Simulation summary

Crystal	Symmetry	Case	Method	Calculated E_g [eV]
Ru5Si4Ta(101) surface	P4/mmm	5.7 Å thick	DFT-r2SCAN	0.00
Al6Co2Ni3Ru	P2/m	-	MS-PBEl	0.00
ordered Ba0.2Sr0.8O(010) surface	C2/m	5.5 Å thick	DFT-HSE06	2.12
PRbZn(11-20) surface	P-6m2	12.2 Å thick	DFT-HSE06	1.89